C38H28N2O8 (P-1) | r2SCAN+rVV10 | electron effective mass for density of states calculations: 4.6 m_0 | conduction band effective density of states N_c at 300 K: 2.5e+20 cm^-3 | energy distance from the lowest conduction band to the next: 0.69 eV | effective hole mass: 21 m_0 | valence-band density-of-states effective mass: 9.0 m_0 | valence band effective density of states N_v at 300 K: 6.8e+20 cm^-3